At the MACE-MPA-0 (machine-learned potential) level, orthorhombic Sn2SiGeO8 in Pmmm shows a V/N of 10.8 Å³/atom.
According to GFN1-xTB (tight binding), MoSeS in P-3m1 (+1.6% biaxial strain in the (0001) plane) (remark: doubtful: it relaxed to a cell whose proportions differ from the given one's by over 8%) has a V/N of 19.5 Å³/atom.
At the PBE level, orthorhombic GeSi3O8 in Imm2 shows an E_f of -2.35 eV atom⁻¹.
At the r2SCAN+D3(BJ)-ATM level, sulvanite Cu3VS4 in P-43m shows an E_f of -0.75 eV atom⁻¹.